Experiment gives AuI (P42/ncm) a density of 8.25 g/cm³ (293 K, pycnometry) and a cohesive energy of 501 kJ/mol (heats of formation). When gold monoiodide (AuI) in P42/ncm is calculated with r²SCAN+rVV10, the crystallographic density D_x is 8.43 g/cc, the E_hull (compound itself excluded from the hull) is 4 meV atom⁻¹ and the E_coh is 2.66 eV atom⁻¹.
When GaP doped with magnesium to a concentration of 4×10¹⁴ cm⁻³ at a strain of +0.43% is calculated with effective-mass theory with HSE06 parameters and dopant level (remark: the next with an even envelope), the energy separation to the next level is 24.8 meV.
We ran r²SCAN on LiLa2VO6 in R-3 and found that its net spin moment is 0.00 μB/atom.
We ran r²SCAN on a (0 0 1) slab of Ni3Te2 in P21/m (ISPIN = 1) and found that its work function Φ is 4.46 eV.